Calculated properties

Sc3CuZn (space group Cmcm); r2SCAN; universal anisotropy index: 0.29
Pd2Au (space group C2/c); r2SCAN; universal anisotropy index: 1.5